First-principles data

At the ωB97M-V//ωB97X-D3(BJ) level, gaseous Rh(OMe)3⁺ (cation of: trimethoxorhodium) shows a ground-state spin multiplicity of 2.

At the ωB97X-D3(BJ) level, gaseous [LiCl]2 (name: lithium chloride dimer) shows a zero-point energy of 0.143 eV.

According to rev-vdW-DF2, an ordered monolayer of the thiol C8H18S (R-SH → RS* + ½ H2, R = octyl) on bare Au(111) (3.92 molecules per nm², 2 per cell) (remark: not checked against measurements; without the herringbone reconstruction) has a work function of the uncoated surface of 5.49 eV.

According to HSE06 on r²SCAN geometries, a Ga atom (bonded to 5 O; 2.94 Å from the defect) at an O vacancy holding one H (charge -1; as H on metal; the missing O was bonded to 3 Ga; nearest metals Ga at 1.5 Å, Ga at 1.7 Å, Ga at 2.2 Å, Ga at 2.9 Å and Ga at 3.4 Å) in Ga$_2$O$_3$ in the amorphous state (remark: such values missed their lab check; a learned potential made the glass; metals trap two of the electrons, and in HSE06 such forms are almost never as stable as charge +1; includes a lasting rearrangement of the glass) has a quadrupole coupling C_Q of ⁷¹Ga of 16.2 MHz.

According to ωB97M-V//ωB97X-D3(BJ), the gas-phase dissociation V(OH)2⁻ → V(OH)⁻ + OH (remark: not checked against measurements; a ground state's spin is unsure; spin-contaminated) has a dissociation energy at 0 K of 4.67 eV.

At the DFT (r2SCAN) level, planar-constrained hexagonal h-AlN with 8.33% of the cations replaced by La (film constrained in plane to the (0001) net of the wurtzite phase, equibiaxial strain 0%, alloy modeled by one Al$_{44}$La$_4$N$_{48}$ SQS) (remark: not checked against measurements) shows a lattice constant a of 3.184 Å and a lattice constant c of 4.810 Å.

According to ωB97X-D3(BJ), the gas-phase reaction WF6 + C6H5OH → W(OC6H5)F5 + HF (second reactant: a molecular model of a phenolic hydroxyl; surface modeled: an oxidised carbon mask, or a resist) has a reaction entropy at 298 K and 1 bar of -11.8 J/(mol K) and a zero-point contribution to the reaction enthalpy of -7.4 kJ/mol.

According to harmonic transition-state theory on optB88-vdW//rev-vdW-DF2, the reaction Ta(NH2)Br4* + H* → Ta(NH2)Br3* + HBr* on N-terminated ε-TaN(10-11) (remark: the same calculation in rev-vdW-DF2 missed its lab check on barriers; a reactant or product has no intact minimum) has a log10 of the backward rate constant in s⁻¹ (300 °C, per site at unit coverages) of -3.3.

At the HSE06 (partly with r²SCAN force constants) + T-matrix and Boltzmann transport level, Ge$_\text{Si}$ in beta-Si$_3$N$_4$ (isotropic average, with 1e20 neutral defects per cm³) (remark: the same calculation in r2SCAN missed its lab check; this method makes the pure crystal's conductivity far too high) shows a lattice thermal conductivity at 300 K (with only the defect's mass change) of 123 W/(m K) and a lattice thermal conductivity at 300 K (with only the defect's force-constant change) of 177 W/(m K).

According to hybrid DFT (HSE06), Sr$_\text{Al}$ in AlN (remark: a lower state may be missing; a further charge may be stable; not checked against measurements) has a lowest stable charge of -1 e.

At the r²SCAN+rVV10 level, one NH3 molecule in amorphous fluorinated silicon oxide (SiOF) with 7 at.% fluorine (simulation cell Si$_{36}$F$_8$O$_{68}$) (bottleneck geometry for a single cell: centre to nearest atom of the empty glass 2.37 Å, shortest guest–glass separation H···F 1.89 Å) (remark: not checked against measurements; the glass is a bond-switching model) shows a barrier to permeation (highest point of the easiest path through the glass, relative to the free gas) of -0.04 eV, a barrier to diffusion (highest point of the easiest path through the glass, relative to the lowest site) of 0.63 eV and a zero-point correction to the barrier to permeation of 0.10 eV.

According to ωB97M-V//ωB97X-D3(BJ), the gas-phase dissociative ionization e⁻ + SiClI → SiI⁺ + Cl + 2 e⁻ (remark: not checked against measurements) has a thermochemical threshold energy at 0 K of 11.48 eV.

At the ωB97M-V/C-PCM//B3LYP-D4 level, the oxidation of the Ga–P bond in the GaP cluster model Ga(OH)$_2$(H$_2$O)-PH$_2$ by Br$_2$ in aqueous solution (explicit solvation by 3 extra waters, 1 molar etchant, oxidation in more than one elementary step) (remark: this method missed its lab check; includes the metal's uptake of water; the metal may hold too few waters) shows a Gibbs energy of the reactant complex relative to the separated reactants (25 °C) of -0.5 kJ/mol, a Gibbs energy of the first intermediate relative to the separated reactants (with the bond whole and no new group other than water on the metal after the oxidant has split, 25 °C) of -143.5 kJ/mol, a Gibbs energy of the second intermediate relative to the separated reactants (with the bond whole and no new group other than water on the metal after the oxidant has split, 25 °C) of -159.9 kJ/mol, a Gibbs energy of the third intermediate relative to the separated reactants (with the bond whole and a new group other than water on the metal after the oxidant has split, 25 °C) of -177.2 kJ/mol, a Gibbs energy of the fourth transition state relative to the separated reactants (Ga-P breaks, 25 °C) of -165.3 kJ/mol and a Gibbs energy of the product complex relative to the separated reactants (25 °C) of -285.1 kJ/mol.

According to rev-vdW-DF2, an ordered monolayer of the aminosilane C22H49NSi (O-H* + R-SiMe2(NMe2) → O-SiMe2R* + HNMe2, R = octadecyl) on 4H-SiC(0001), with one OH on each top Si atom (areal density 2.04 nm⁻², 1-molecule supercell) (remark: this kind of calculation missed its lab check; on the hexagonally stacked one of this polytype's two terraces; such tilts were far too large) has a tilt of the tails from the surface normal of 66 degrees.

According to optB88-vdW//r²SCAN+rVV10, the reaction [C3H7O]* + HfCl4 → Cl* + [C3H7O]HfCl3 at a full inhibitor layer of isopropanol (bound by iPrOH → C3H7O* + ½ H2; 3.8 per nm²) on Ru (0001), bare (1.57 nm² supercell) (remark: not checked against measurements; from a constrained structure, not a true saddle; the top may be a constrained point on the way into the layer) has a transition-state energy (relative to the separated reactants) of 0.09 eV.

At the RPBE//rev-vdW-DF2 level, AlH(CH$_3$)I* → AlH(CH$_3$)* + I* on the Al-terminated θ-CuAl$_2$(001) surface (remark: an earlier saddle may be higher) shows an activation barrier from the adsorbed reactant of 0.12 eV and an energy of the transition state relative to the gas-phase reactant of -1.13 eV.